Simulation summary

| crystal | method | remark | result |
|---|---|---|---|
| LiF(100)/LaOBr(001) | r2SCAN+rVV10 | - | ideal work of separation 0.185 J/m^2; minimum distance across the interface d_min 2.86 Å; interface dipole (ID) 0.164 eV |
| Pt(111)/Pd(111), fit 2 | r2SCAN+rVV10 | - | ideal work of separation 3.67 J/m^2; minimum distance across the interface d_min 2.55 Å; ΔΦ (Pt relative to Pd) 0.552 eV |
| Ca4As2O(001)/BeS(110) | r2SCAN+rVV10 | - | ideal work of separation 0.565 J/m^2; minimum distance across the interface d_min 2.10 Å; interface dipole (ID) -1.36 eV |
| HfSiO4(101)/GaAs(110) | r2SCAN+rVV10 | - | ideal work of separation 0.512 J/m^2; minimum distance across the interface d_min 2.00 Å; interface dipole (ID) -0.311 eV |
| ZrC(100)/Pt5Se4(001) | r2SCAN+rVV10 | - | ideal work of separation 1.50 J/m^2; minimum distance across the interface d_min 2.11 Å; ΔΦ (ZrC relative to Pt5Se4) -1.19 eV |
| hexagonal GaN(0001)A/MoSe2(0001) | r2SCAN+rVV10 | - | ideal work of separation 0.629 J/m^2; minimum distance across the interface d_min 2.77 Å; interface dipole (ID) 0.228 eV |
| F-43m GaSb(110) on Ia-3 Lu2O3(110) | r2SCAN+rVV10 | - | ideal work of separation 0.586 J/m^2; minimum distance across the interface d_min 1.90 Å; interface dipole (ID) 1.17 eV |
| KMgF3(100)/LaOF(001) | r2SCAN+rVV10 | - | ideal work of separation 1.47 J/m^2; minimum distance across the interface d_min 1.88 Å; interface dipole (ID) -1.88 eV |
| ZnF2(100)/CoF2(100) | r2SCAN+rVV10 | - | ideal work of separation 1.77 J/m^2; minimum distance across the interface d_min 2.00 Å; interface dipole (ID) 0.0757 eV |
| YAlO3(001)/Gd3GaO6(110) | r2SCAN+rVV10 | - | ideal work of separation 2.39 J/m^2; minimum distance across the interface d_min 1.98 Å; interface dipole (ID) 0.978 eV |
| Rb2Se(111)/K2Te(111) | r2SCAN+rVV10 | - | ideal work of separation 0.422 J/m^2; minimum distance across the interface d_min 3.34 Å; interface dipole (ID) -0.686 eV |
| BaZrO3(100)/CaO(100) | r2SCAN+rVV10 | - | ideal work of separation 1.00 J/m^2; minimum distance across the interface d_min 2.20 Å; interface dipole (ID) 0.952 eV |
| KI(110)/KNdTe2(10-14) | r2SCAN+rVV10 | - | ideal work of separation 0.286 J/m^2; minimum distance across the interface d_min 3.36 Å; interface dipole (ID) -0.418 eV |
| MoSe2(0001)/ZnSe(110) | r2SCAN+rVV10 | - | ideal work of separation 0.245 J/m^2; minimum distance across the interface d_min 3.53 Å; interface dipole (ID) -0.0165 eV |
| cubic ZnS(100)/SrWO4(001) | r2SCAN+rVV10 | - | ideal work of separation 0.831 J/m^2; minimum distance across the interface d_min 2.16 Å; interface dipole (ID) 0.975 eV |
| P42/mnm IrO2(100) on Pnma CaSc2O4(100), fit 3 | r2SCAN+rVV10 | this method failed a lab check: work of separation | ideal work of separation 1.50 J/m^2 |
| TiAl(110)/MgSb2O6(100) | r2SCAN+rVV10 | this method failed a lab check: work of separation | ideal work of separation 3.69 J/m^2 |
| Cmc21 BaMgF4(010) on Fm-3m SrF2(110) | r2SCAN+rVV10 | - | ideal work of separation 1.14 J/m^2; minimum distance across the interface d_min 2.43 Å; interface dipole (ID) 1.34 eV |
| WSe2(0001)/RbBr(100) | r2SCAN+rVV10 | - | ideal work of separation 0.223 J/m^2; minimum distance across the interface d_min 3.61 Å; interface dipole (ID) 0.215 eV |
| SnO2(110)/SrTiO3(110) | r2SCAN+rVV10 | - | ideal work of separation 1.05 J/m^2; minimum distance across the interface d_min 2.03 Å; interface dipole (ID) 1.02 eV |
| P4/nmm BaHCl(001) on P4/nmm BaHBr(001), fit 2 | r2SCAN+rVV10 | - | ideal work of separation 0.197 J/m^2; minimum distance across the interface d_min 3.42 Å; interface dipole (ID) 0.200 eV |
| PbS(100)/SiC(110) [F-43m] | r2SCAN+rVV10 | - | ideal work of separation 1.28 J/m^2; minimum distance across the interface d_min 1.85 Å; interface dipole (ID) -1.27 eV |
| KF(100)/ZnGa2S4(100) | r2SCAN+rVV10 | - | ideal work of separation 0.159 J/m^2; minimum distance across the interface d_min 3.29 Å; interface dipole (ID) -0.119 eV |
| LaSe(100)/WB2(10-12) | r2SCAN+rVV10 | - | ideal work of separation 2.17 J/m^2; minimum distance across the interface d_min 2.64 Å; ΔΦ (LaSe relative to WB2) -2.47 eV |
| TiN(100)/KZnF3(100) | r2SCAN+rVV10 | this method failed a lab check: work of separation | ideal work of separation 1.75 J/m^2 |
| RbF(100)/Sc2Se3(001) | r2SCAN+rVV10 | - | ideal work of separation 0.653 J/m^2; minimum distance across the interface d_min 1.93 Å; interface dipole (ID) -2.72 eV |
| CoPt(001)/AlGaN2(100) [wurtzite (11-20)] | r2SCAN+rVV10 | this method failed a lab check: work of separation | ideal work of separation 2.58 J/m^2 |
| CaSe(100)/SiSe2(110), fit 2 | r2SCAN+rVV10 | - | ideal work of separation 0.266 J/m^2; minimum distance across the interface d_min 3.17 Å; interface dipole (ID) 0.433 eV |
| NdSe(100)/YB12(100) | r2SCAN+rVV10 | - | ideal work of separation 1.96 J/m^2; minimum distance across the interface d_min 2.55 Å; ΔΦ (NdSe relative to YB12) -2.57 eV |
| PrCd(100)/NaCl(100), fit 2 | r2SCAN+rVV10 | this method failed a lab check: work of separation | ideal work of separation 0.341 J/m^2 |
| Re(0001) on Ti-ended PbTiO3(100) (tetragonal perovskite structure) | r2SCAN+rVV10 | this method failed a lab check: a work of adhesion's change between two substrates | ideal work of separation 1.92 J/m^2; interfacial work of adhesion (bounded above by 2γ of the metal) 1.92 J/m^2; wetting angle θ 114 deg |
| NaCl(110)/CuInSe2(110), fit 2 | r2SCAN+rVV10 | - | ideal work of separation 0.614 J/m^2; minimum distance across the interface d_min 2.59 Å; interface dipole (ID) -1.22 eV |